Computed values

Rb2TlI3 (space group Immm), +1.5% (001) biaxial strain, out-of-plane dimension fixed
functional: PET-OMat-S (machine-learned potential)
remark: without LO-TO splitting
highest Γ-point phonon frequency: 68 cm⁻¹

Ba2InSi3 (space group Cm)
functional: PET-OMat-S (machine-learned potential)
volume per atom: 28.9 Å³ per atom